Formula & Space group & Theory & Remark & ΔEf [eV per atom] & experimental value \\
\hline
RuWO₅ & Amm2 & DFT-PBEsol & - & -1.6 & - \\
Ce₂CuAgO₂S₂ & P2₁/m & optPBE-vdW & doubtful: it includes the strain energy of another functional's geometry & -2.1 & - \\
Hf₄Ir₂Co & R3̄m & TM & doubtful: it includes the strain energy of another functional's geometry & -0.6 & - \\
RhSb₃Se₃S₅ & Cm & r2SCAN-L & doubtful: it includes the strain energy of another functional's geometry & -0.3 & - \\
MoAl₄ & I4/m & PET-MAD-S 1.6 (machine-learned potential) & - & -0.3 & - \\
Pb₈S₅SeTe₂ & P2/m & PET-MAD-S 1.6 (machine-learned potential) & - & -0.6 & - \\
ZrW₂VC₄ & C2/m & vdW-DF2 & doubtful: the cells may differ in a second way, such as a distortion that only some of them made, so their differences needn't come from the stated change & -0.3 & - \\
LaAg₃Sb₂ & P3̄m1 & hybrid DFT (HSE06) & doubtful: it includes the strain energy of another functional's geometry & -0.5 & - \\
Ni₆PtGe₄ & P3m1 & DFT (r2SCAN) & doubtful: it includes the strain energy of another functional's geometry & -0.2 & - \\
Nb4Co3 & P6/mmm & hybrid DFT (HSE06) & - & 0.2 & - \\
CoCu₆Al₇ & P2/m & vdW-DF & doubtful: it includes the strain energy of another functional's geometry & -0.2 & - \\
copper indium telluride (CuInTe₂) & Pm & DFT (LDA) & doubtful: it includes the strain energy of another functional's geometry & -0.1 & CuInTe2 (I-42d): formation enthalpy = -0.2775 eV/atom \\
NbTa₂VC₃ & R3m & DFT-PBEsol & - & -0.6 & - \\
C12F8N4S2 & C2/m & SOGGA & doubtful: it includes the strain energy of another functional's geometry & -0.3 & - \\
Cs₂UI₆ & Fm3̄m & DFT-PBEsol & - & -1.4 & - \\
RuCrSb₂ & Pmc2₁ & vdW-DF-C09 & doubtful: it includes the strain energy of another functional's geometry & 0.1 & - \\